DFT results

Compound & Symmetry & System & Method & Remark & Result \\
\hline
V$_{2}$W$_{3}$ & #12 & - & optB88-vdW & - & DOS within ~0.2 eV of E$_{F}$ 0.619 states/eV per atom \\
TaW & - & (100)-oriented film, about 11 Å thick, with Nb for the outermost W & r2SCAN & - & DOS within ~0.2 eV of E$_{F}$ 1.045 states/eV per atom \\
molybdenum & - & (110)-oriented film, about 9 Å thick & LDA & - & DOS within ~0.2 eV of E$_{F}$ 0.948 states/eV per atom \\
WMo & Cmmm & - & PBE & - & DOS within ~0.2 eV of E$_{F}$ 0.545 states/eV per atom; Fermi velocity averaged over the Fermi surface 7.615 10⁵ m/s \\
AlCuNiRh & #25 & (110) surface plane, 4.3 Å film & PBE & - & DOS within ~0.2 eV of E$_{F}$ 0.998 states/eV per atom \\
Ge$_{2}$Si$_{2}$TaTi & #5 & (100) surface plane, 4.2 Å film & PBEsol & - & DOS within ~0.2 eV of E$_{F}$ 0.484 states/eV per atom \\
B1 zirconium mononitride & - & (110) surface plane, 6.5 Å film & rev-vdW-DF2 & - & DOS within ~0.2 eV of E$_{F}$ 0.495 states/eV per atom \\
InNi$_{2}$Sb & #31 & (100) surface plane, 3.8 Å film & LDA & - & DOS within ~0.2 eV of E$_{F}$ 0.779 states/eV per atom \\
Cu$_{2}$Te$_{2}$Tl & #139 & - & PBE & - & DOS within ~0.2 eV of E$_{F}$ 0.350 states/eV per atom \\
CHfW & - & (11-20)-oriented film, about 8 Å thick & LDA & - & DOS within ~0.2 eV of E$_{F}$ 0.718 states/eV per atom \\
Ni$_{3}$Ta & #59 & (100) surface plane, 4.3 Å film & r2SCAN & doubtful & DOS within ~0.2 eV of E$_{F}$ 0.707 states/eV per atom \\
TiNiSi2 & Pmn21 & (100) surface, 5.7 Å film & LDA & - & DOS within ~0.2 eV of E$_{F}$ 0.724 states/eV per atom \\
C40 HfSn$_{2}$ & - & - & r2SCAN & - & DOS within ~0.2 eV of E$_{F}$ 0.376 states/eV per atom \\
PtSi$_{2}$Ti & #31 & - & r2SCAN & - & DOS within ~0.2 eV of E$_{F}$ 0.391 states/eV per atom \\
Mo$_{5}$Ta & #65 & - & PBEsol & - & DOS within ~0.2 eV of E$_{F}$ 0.532 states/eV per atom \\
AlCNb$_{2}$ MAX phase & - & (10-10) surface plane, 10.8 Å film & r2SCAN & - & DOS within ~0.2 eV of E$_{F}$ 0.549 states/eV per atom \\
niggliite (PtSn) & - & (11-20) surface plane, 8.2 Å film & revPBE & - & DOS within ~0.2 eV of E$_{F}$ 0.593 states/eV per atom \\
MoOS & #129 & nanosheet, 2 layers & PBE+D3(BJ) & - & DOS within ~0.2 eV of E$_{F}$ 0.552 states/eV per atom \\
GeNiPdSi & #25 & - & r2SCAN & - & DOS within ~0.2 eV of E$_{F}$ 0.275 states/eV per atom; Fermi velocity averaged over the Fermi surface 6.583 10⁵ m/s \\
GeHfNiSi & #11 & (010) surface plane, 3.7 Å film & PBEsol & - & DOS within ~0.2 eV of E$_{F}$ 0.769 states/eV per atom \\
MnAs & Pnma & (001) surface, 8.9 Å film & PBEsol & - & DOS within ~0.2 eV of E$_{F}$ 0.704 states/eV per atom; spin polarization P close to the Fermi level -27.63 %; highest spin magnetic moment among all atomic sites 2.722 μ_B \\
N$_{3}$NbTa$_{2}$ & #38 & (010) surface plane, 7.3 Å film & r2SCAN & - & DOS within ~0.2 eV of E$_{F}$ 0.489 states/eV per atom \\
V2CSi & R-3m & (11-20) surface, 8.6 Å film & PBEsol & - & DOS within ~0.2 eV of E$_{F}$ 0.775 states/eV per atom \\
TiAg & P4/nmm & (110) surface, 6.0 Å film & LDA & - & DOS within ~0.2 eV of E$_{F}$ 1.213 states/eV per atom \\